ordered Ga0.25Al0.75N (Pmc2_1), Pmc21 order with 33% unlike pairs by LDA (remark: doubtful: it includes the strain energy of another functional's geometry) => total energy minus that of the Pmc21 configuration in which 42% of pairs are unlike 0.558 meV/atom